Computed values

| compound | system | theory | remark | ¹⁷O quadrupole coupling constant (C_Q) [MHz] |
|---|---|---|---|---|
| amorphous InGaZnO4 (cooled at 270 K/ps) | O atom (bonded to 1 In, 1 Ga and 1 Zn; 3.29 Å from the defect) at an O vacancy holding one H (charge -1; as H on metal; the missing O was bonded to 2 In and 2 Zn; nearest metals Zn at 1.9 Å, In at 2.0 Å, In at 2.5 Å, Zn at 2.8 Å and In at 3.5 Å) | LAK on r2SCAN geometries | such values missed their lab check; a learned potential made the glass; metals trap two of the electrons, and in HSE06 such forms are almost never as stable as charge +1; includes a lasting rearrangement of the glass | 4.78 |